WC predicts that a slab model of the (0001) surface of Mg3Cd (around 10 angstroms thick, outermost cadmium swapped out for palladium) has an E_vac − E_F of 3.49 eV.